gas-phase dissociative electron attachment e⁻ + InMe2(CH2tBu) → InMe2 + CH2tBu⁻ by B2GP-PLYP-D3(BJ)//ωB97X-D3(BJ) (remark: not checked against measurements) => thermochemical threshold energy at 0 K 2.56 eV
the gas-phase dissociative ionization e⁻ + WF2Cl2 → WF2Cl⁺ + Cl + 2 e⁻ by B2GP-PLYP-D3(BJ)//ωB97X-D3(BJ) (remark: not checked against measurements; a ground state's spin is unsure) => thermochemical threshold energy at 0 K 12.09 eV
dissociative electron attachment to gas-phase ZnBrI yielding ZnBr⁻ + I by B2GP-PLYP-D3(BJ)//ωB97X-D3(BJ) (remark: not checked against measurements) => thermochemical threshold energy at 0 K 1.01 eV
electron-impact ion-pair formation from gas-phase Pd(O2CH)2 yielding Pd(O2CH)⁺ and O2CH⁻ by r²SCAN-D4//ωB97X-D3(BJ) (remark: not checked against measurements) => thermochemical threshold energy at 0 K 9.15 eV
gas-phase ion-pair formation e⁻ + AlMe2(OPh) → AlMe(OPh)⁺ (rearranged) + CH3⁻ + e⁻ by ωB97M-V//ωB97X-D3(BJ) (remark: not checked against measurements) => thermochemical threshold energy at 0 K 9.81 eV
gas-phase dissociative electron attachment e⁻ + InMe2(SMe) → InMe(SMe)⁻ + CH3 by r²SCAN-D4//ωB97X-D3(BJ) (remark: not checked against measurements) => thermochemical threshold energy at 0 K 0.62 eV
gas-phase dissociative ionization e⁻ + (SiMe2OMe)2O → CH3Si(O)(CH3)OSi(CH3)2OCH3 + CH3⁺ + 2 e⁻, parent molecule: 1,3-dimethoxytetramethyldisiloxane by PBE0-D3(BJ)//ωB97X-D3(BJ) (remark: not checked against measurements) => thermochemical threshold energy at 0 K 13.84 eV
the gas-phase dissociative electron attachment e⁻ + RhCp(CO)(py) → RhCp(py)⁻ (rearranged) + CO, py: pyridine by PBE0-D3(BJ)//ωB97X-D3(BJ) (remark: not checked against measurements) => thermochemical threshold energy at 0 K 0.96 eV
dissociative attachment process e + BiBr3 → Br⁻ + BiBr2 in the gas phase by CCSD(T)//ωB97X-D3(BJ) (remark: not checked against measurements) => thermochemical threshold energy at 0 K -0.78 eV
the gas-phase dissociative electron attachment e⁻ + BH2Br → BHBr + H⁻ by ωB97M-V//ωB97X-D3(BJ) (remark: not checked against measurements) => thermochemical threshold energy at 0 K 3.72 eV
dissociative attachment process e + CF3CHO → F⁻ + CF2CHO in the gas phase, parent molecule: trifluoroacetaldehyde by ωB97M-V//ωB97X-D3(BJ) (remark: not checked against measurements) => thermochemical threshold energy at 0 K 1.47 eV
gas-phase ion-pair dissociation e⁻ + TaOI → TaI⁺ + O⁻ + e⁻ by B2GP-PLYP-D3(BJ)//ωB97X-D3(BJ) (remark: not checked against measurements; a ground state's spin is unsure) => thermochemical threshold energy at 0 K 14.00 eV